DFT results

Task: estimate the HSE06 result for La$_3$SnC in I4mm, #107.
Answer: density of states within about 0.2 eV of the Fermi level 0.666 states/eV per atom

Q: What does r2SCAN give for Cu$_2$SiSe$_3$ in Imm2, #44 (under an applied pressure of 0.5 GPa)?
A: The density of states within about 0.2 eV of the Fermi level is 0.072 states/eV per atom.

Task: estimate the r2SCAN+D3(BJ)-ATM result for NbIr$_3$ in Pm$\bar{3}$m, #221.
Answer: density of states within about 0.2 eV of the Fermi level 0.343 states/eV per atom and mean Fermi velocity 6.614 10⁵ m/s

Q: What does HSE06 give for CuNiP in F$\bar{4}$3m, #216?
A: The density of states within about 0.2 eV of the Fermi level is 0.415 states/eV per atom and the mean Fermi velocity is 8.923 10⁵ m/s.

Q: What does PBEsol+SOC give for trigonal BaSi$_2$ (under an applied pressure of 2 GPa)?
A: The density of states within about 0.2 eV of the Fermi level is 0.352 states/eV per atom.

Q: What does PBEsol+SOC give for AgCu$_2$AlO$_4$ in I$\bar{4}$2m, #121?
A: The density of states within about 0.2 eV of the Fermi level is 0.380 states/eV per atom, the largest spin moment on one atom is 0.577 μB and the largest orbital moment on one atom, in size is 0.115 μB.

Q: What does r2SCAN give for Pt$_3$Sb in P6$_3$/mmc, #194?
A: The density of states within about 0.2 eV of the Fermi level is 0.643 states/eV per atom.

Q: What does HSE06 give for SrAl in Pm$\bar{3}$m, #221 (remark: doubtful)?
A: The density of states within about 0.2 eV of the Fermi level is 0.418 states/eV per atom and the mean Fermi velocity is 9.269 10⁵ m/s.

Task: estimate the HSE06 result for Pd$_2$In$_3$ in P$\bar{3}$m1, #164 (under uniaxial strain of +2.4% in the [0001] direction, other dimensions fixed).
Answer: density of states within about 0.2 eV of the Fermi level 0.247 states/eV per atom and uniaxial stress, positive in tension 3.921 GPa

Q: What does HSE12s give for W$_6$PtAl in Pm$\bar{3}$, #200?
A: The density of states within about 0.2 eV of the Fermi level is 0.285 states/eV per atom.

Q: What does PBEsol give for Ir$_2$Cu$_2$Ni in C2/m, #12 (remark: doubtful: it relaxed to a cell whose proportions differ from the given one's by over 8%)?
A: The density of states within about 0.2 eV of the Fermi level is 0.898 states/eV per atom, the spin polarisation near the Fermi level is -7.20 %, the shear modulus (Hill average) is 118.5 GPa, the Young's modulus (Hill average) is 307.2 GPa, the elastic constant C11 is 478.1 GPa and the elastic constant C12 is 172.2 GPa.

Task: estimate the AM05+U result for ScAu$_5$ in F$\bar{4}$3m, #216.
Answer: density of states within about 0.2 eV of the Fermi level 0.558 states/eV per atom

Q: What does vdW-DF give for KSi in P3m1, #156?
A: The density of states within about 0.2 eV of the Fermi level is 0.350 states/eV per atom and the mean Fermi velocity is 3.422 10⁵ m/s.

Q: What does r2SCAN give for Y$_2$AuIn in P4/mmm, #123?
A: The density of states within about 0.2 eV of the Fermi level is 0.526 states/eV per atom, the Drude plasma energy (mean over directions) is 4.376 eV, the Drude plasma energy (in the basal plane) is 4.210 eV, the Drude plasma energy (along c) is 4.690 eV, the resistivity times mean free path, ρλ (mean over directions) is 15.44 10⁻¹⁶ Ω m² and the resistivity times mean free path, ρλ (in the basal plane) is 16.80 10⁻¹⁶ Ω m².

Task: estimate the HSE12s+SOC result for Pt$_3$Rh in Pm$\bar{3}$m, #221 (under an applied pressure of 4 GPa).
Answer: density of states within about 0.2 eV of the Fermi level 1.226 states/eV per atom and mean Fermi velocity 3.152 10⁵ m/s

Task: estimate the vdW-DF-cx result for YCuAl$_2$ in Cmcm, #63.
Answer: density of states within about 0.2 eV of the Fermi level 0.412 states/eV per atom

Q: What does LDA give for NbAl$_7$ in Fm$\bar{3}$m, #225?
A: The density of states within about 0.2 eV of the Fermi level is 0.572 states/eV per atom.

Q: What does LDA (VWN) give for ScSnN in P$\bar{6}$m2, #187?
A: The density of states within about 0.2 eV of the Fermi level is 0.279 states/eV per atom.

Task: estimate the N12 result for MgSn2 in R32 (remark: doubtful).
Answer: density of states within about 0.2 eV of the Fermi level 0.482 states/eV per atom

Task: estimate the optB88-vdW result for La4SnSe3 in I4/mmm (+0.8% uniaxial strain along [100]).
Answer: density of states within about 0.2 eV of the Fermi level 0.496 states/eV per atom

Task: estimate the r2SCAN+SOC result for Ba$_2$AuCu$_2$ in R$\bar{3}$m, #166 (remark: doubtful).
Answer: density of states within about 0.2 eV of the Fermi level 0.667 states/eV per atom

Task: estimate the r2SCAN result for Sb$_4$AlNAs$_4$ in I$\bar{4}$, #82 (-1% [110] uniaxial strain).
Answer: density of states within about 0.2 eV of the Fermi level 0.073 states/eV per atom, energy relative to the unstrained cell 0.308 meV/atom and uniaxial stress, positive in tension -0.392 GPa

Q: What does PBEsol give for CaLaCeZn in I4/mmm, #139?
A: The density of states within about 0.2 eV of the Fermi level is 3.180 states/eV per atom, the spin polarisation near the Fermi level is 58.06 %, the shear modulus (Hill average) is 14.74 GPa, the Young's modulus (Hill average) is 37.24 GPa, the elastic constant C11 is 63.82 GPa and the elastic constant C12 is 16.21 GPa.

Task: estimate the HSE06 result for PdPtSi$_2$ in Pmc2$_1$, #26 (lattice fixed to that of CoPtSi$_2$).
Answer: density of states within about 0.2 eV of the Fermi level 0.173 states/eV per atom

Task: estimate the HISS result for ordered TaW$_{0.5}$Mo$_{0.5}$C in Pm, #6.
Answer: density of states within about 0.2 eV of the Fermi level 0.352 states/eV per atom

Task: estimate the OFR2 result for Ti3Hf in Amm2 (on the lattice of Ti3Nb).
Answer: density of states within about 0.2 eV of the Fermi level 1.148 states/eV per atom and mean Fermi velocity 2.595 10⁵ m/s

Task: estimate the LAK result for MgPtIn in F$\bar{4}$3m, #216.
Answer: density of states within about 0.2 eV of the Fermi level 0.438 states/eV per atom and mean Fermi velocity 9.054 10⁵ m/s

Q: What does PBEsol give for FeNi$_3$Al$_4$ in P4/mmm, #123 (-2.4% (100) biaxial strain)?
A: The density of states within about 0.2 eV of the Fermi level is 0.642 states/eV per atom, the energy relative to the unstrained cell is 9.619 meV/atom and the mean in-plane stress, positive in tension is -5.027 GPa.

Q: What does PBEsol give for Cr$_3$Co$_4$Ge$_2$ in P$\bar{3}$m1, #164?
A: The density of states within about 0.2 eV of the Fermi level is 0.903 states/eV per atom, the spin polarisation near the Fermi level is 24.87 %, the shear modulus (Hill average) is 75.51 GPa, the Young's modulus (Hill average) is 204.4 GPa, the elastic constant C11 is 375.6 GPa and the elastic constant C12 is 190.4 GPa.

Q: What does HSE06 give for AgCu$_5$ in Pmmm, #47?
A: The density of states within about 0.2 eV of the Fermi level is 0.226 states/eV per atom.

Task: estimate the HISS result for TaWSe3Te in P3m1 (+4.5% shear strain between [0001] and [1-100]).
Answer: density of states within about 0.2 eV of the Fermi level 0.376 states/eV per atom

Task: estimate the r2SCAN+rVV10 result for W in P6/mmm, #191.
Answer: density of states within about 0.2 eV of the Fermi level 1.240 states/eV per atom and mean Fermi velocity 3.713 10⁵ m/s